Computed values

| Crystal | Symmetry | Case | Method | Remark | Result |
|---|---|---|---|---|---|
| ordered AuIn₀.₅Ga₀.₅O₂ | Pmma | - | PBEsol | without LO-TO splitting | highest-frequency Γ mode without LO–TO splitting 669 cm-1 |
| zirconium carbide (Zr₃C) | Immm | - | SCAN+rVV10 | - | mean density of states in a window of roughly ±0.2 eV centred on E_F 0.827 states/eV per atom; average v_F 2.949 10⁵ m/s |
| ordered Ti₂Ge₀.₅Si₀.₅C | P6̄m2 | - | PET-OMat-S (machine-learned potential) | - | elastic constant C44 127.1 GPa; Hill-averaged Poisson ratio 0.217; longitudinal acoustic velocity (polycrystalline average) 7.896 km/s; polycrystalline transverse sound velocity 4.745 km/s; θ_D from the mean sound velocity 661.0 K |
| Ba2Zn2As2O | I4/mmm | - | MACE-MPA-0 (machine-learned potential) | - | min. optical phonon freq. at Γ (imag. as negative) -94.15 cm-1 |
| HgPbS2 | P-4m2 | - | HSE06 | - | calculated bandgap 1.21 eV |
| intermetallic NbFePtPd | I4̄m2 | - | r2SCAN | - | density 12.55 g/cm^3; mean distance to the closest neighbouring atom 2.734 Å; length of lattice vector a 3.866 Å; unit-cell edge length c 7.975 Å; average distance from the Nb site to its 12 nearest neighbors 2.762 Å |
| Sc2HfS4 | Cmmm | - | PBEsol | - | bulk resistivity at room temperature 37.6 micro-ohm cm |
| sodium calcium aluminum hydride (NaCaAlH₆) | F4̄3m | - | PBEsol | without LO-TO splitting | highest-frequency Γ mode without LO–TO splitting 1535 cm-1 |
| InGa2Al3As6 | P3m1 | +3% biaxial strain in the (0001) plane | GFN1-xTB (tight binding) | - | cell volume per atom 24.0 Å^3/atom |
| CaFe2S4 | I4/m | - | HSE06 | - | calculated bandgap 2.58 eV |
| Cd₆SeTe₅ | P4̄m2 | - | r2SCAN | - | calculated bandgap 1.07 eV |
| In4PAsSb2 | R3m | - | PBEsol | - | min. optical phonon freq. at Γ (imag. as negative) 27.96 cm-1 |
| TiCrRu2Ir4 | P4/mmm | - | HSE06 | - | heat of formation -0.26 eV/atom |
| Cu₂ZnSnS₃Se | P1 | - | HSE06 | - | calculated bandgap 1.29 eV |
| intermetallic YCuGa₂Al₄ | P4/mmm | - | PBEsol | without LO-TO splitting | highest-frequency Γ mode without LO–TO splitting 354 cm-1 |
| RbLi₂InBr₅Cl | P1 | at p = 2 GPa | DD-r2SCANH | - | calculated bandgap 5.93 eV |